Computed values

compound & case & functional & remark & result \\
\hline
Cl–Hf pair (neutral atoms, isolated) & lowest-lying state found, central collision (b = 0), energy in the centre-of-mass frame & scalar-relativistic MP2 & not checked against measurements & minimum approach distance at an energy of 300 eV 0.817 Å; minimum approach distance at an energy of 1000 eV 0.583 Å; minimum approach distance at an energy of 3000 eV 0.4139 Å \\
V–Sr pair (neutral atoms, isolated) & lowest-lying state found, central collision (b = 0), energy in the centre-of-mass frame & scalar-relativistic r²SCAN & not checked against measurements & minimum approach distance at an energy of 1000 eV 0.570 Å; minimum approach distance at an energy of 3000 eV 0.3924 Å \\
Si–Cr pair (neutral atoms, isolated) & lowest-lying state found, central collision (b = 0), energy in the centre-of-mass frame & scalar-relativistic PBE0 & not checked against measurements & minimum approach distance at an energy of 1 eV 1.743 Å; minimum approach distance at an energy of 3 eV 1.616 Å; minimum approach distance at an energy of 10 eV 1.397 Å; minimum approach distance at an energy of 30 eV 1.161 Å; minimum approach distance at an energy of 100 eV 0.908 Å; minimum approach distance at an energy of 300 eV 0.674 Å \\
Al–Si pair (neutral atoms, isolated) & lowest-lying state found, central collision (b = 0), energy in the centre-of-mass frame & scalar-relativistic Hartree-Fock & not checked against measurements & minimum approach distance at an energy of 1000 eV 0.3793 Å; minimum approach distance at an energy of 3000 eV 0.2324 Å \\
Ni–Cd pair (neutral atoms, isolated) & lowest-lying state found, central collision (b = 0), energy in the centre-of-mass frame & scalar-relativistic ωB97M-V & not checked against measurements & minimum approach distance at an energy of 1 eV 2.028 Å; minimum approach distance at an energy of 3 eV 1.863 Å; minimum approach distance at an energy of 10 eV 1.612 Å; minimum approach distance at an energy of 30 eV 1.363 Å; minimum approach distance at an energy of 100 eV 1.090 Å; minimum approach distance at an energy of 300 eV 0.843 Å \\
Kr–Hf pair (neutral atoms, isolated) & lowest-lying state found, central collision (b = 0), energy in the centre-of-mass frame & scalar-relativistic PBE0 & not checked against measurements; lacks spin-orbit coupling, which matters here & minimum approach distance at an energy of 1 eV 2.458 Å; minimum approach distance at an energy of 3 eV 2.137 Å; minimum approach distance at an energy of 10 eV 1.802 Å; minimum approach distance at an energy of 30 eV 1.502 Å; minimum approach distance at an energy of 100 eV 1.188 Å \\
Na–Hg pair (neutral atoms, isolated) & lowest-lying state found, central collision (b = 0), energy in the centre-of-mass frame & scalar-relativistic CCSD(T) & not checked against measurements & minimum approach distance at an energy of 1 eV 2.284 Å; minimum approach distance at an energy of 3 eV 1.970 Å; minimum approach distance at an energy of 10 eV 1.621 Å; minimum approach distance at an energy of 30 eV 1.328 Å; minimum approach distance at an energy of 100 eV 1.035 Å; minimum approach distance at an energy of 300 eV 0.781 Å \\
an isolated pair of neutral Tc and Lu atoms & lowest electronic state found, head-on collision, by centre-of-mass energy & scalar-relativistic Hartree-Fock & not checked against measurements & minimum approach distance at an energy of 3000 eV 0.520 Å \\